crystal; symmetry; theory; E_f [eV per atom]; expt.
MnP2O7; No. 14; r2SCAN+U; -2.25; -
Sc4CoRh2Ga; R-3m; r2SCAN; -0.75; -
Fe2(OH)3Cl; P21/c; r2SCAN+U; -1.29; -
BaSrAsH; No. 186; r2SCAN+rVV10; -1.05; -
La6Co13In; No. 140; r2SCAN; -0.09; -
potassium tetrachlorochromate(II); No. 123; r2SCAN+U+rVV10; -1.85; K2CrCl4 (phase not stated): formation enthalpy = -303.6 kcal/mol
BaSb2As; C2/m; r2SCAN+rVV10; -0.68; -
InCrCl4; No. 15; r2SCAN+U+rVV10; -1.24; -